r²SCAN+rVV10 predicts that the (010) surface of K5Re(CN)6 (space group C2/m) has an E_surf of 0.46 J m-2.

DFT-r2SCAN predicts that a Cr₃Al₂Ge₄(310) slab (space group Fdd2) has an E_surf of 1.03 J m-2.

DFT-r2SCAN gives the (11-22) surface of Li2Ni3Co3TiO9 (space group P31m) an E_surf of 0.97 J m-2.

r²SCAN+rVV10 gives a Zn₄Sb₂Te₃(100) slab (space group P222₁) an E_surf of 0.49 J m-2.

DFT (LDA) predicts that the (111) surface of Sc8Co7Rh (space group Pm-3m) (no spin) has an E_surf of 2.14 J m-2.

r²SCAN+rVV10 predicts that the (100) surface of BeSiS3 (space group P42/mnm) has an E_surf of 0.45 J m-2.

r²SCAN+U gives a Nb₃V₃O₈(101̄) slab (space group P2/m) an E_surf of 1.46 J m-2.

DFT-r2SCAN predicts that the (10-3) surface of Ga2AlAs3 (space group C2) has an E_surf of 0.76 J m-2.

DFT-r2SCAN predicts that a Zn₅Be₃Te₈(102) slab (space group P4̄) has an E_surf of 0.35 J m-2.

DFT-r2SCAN gives the (110) surface of BiSn4PTe4 (space group I4/m) (remark: perhaps lowered by a distortion) an E_surf of 0.22 J m-2.

DFT-r2SCAN predicts that the (001) surface of YB2C3 (space group Cmmm) has an E_surf of 1.62 J m-2.

r²SCAN+rVV10 gives an As₂TeSe₂(0001) slab (space group R3̄m) an E_surf of 0.18 J m-2.

DFT-r2SCAN gives a RbIrTaO₆(100) slab (space group P4₁22) (remark: perhaps lowered by a distortion) an E_surf of 0.88 J m-2.

r²SCAN+rVV10 predicts that a Ti₃Ru₂OsP₃(132) slab (space group Pnma) has an E_surf of 2.33 J m-2.

DFT-r2SCAN gives a Ti₄TaN₅(011̄5) slab (space group R3m) an E_surf of 2.18 J m-2.

DFT-r2SCAN predicts that a PtZn₄(130) slab (space group Cm) has an E_surf of 1.21 J m-2.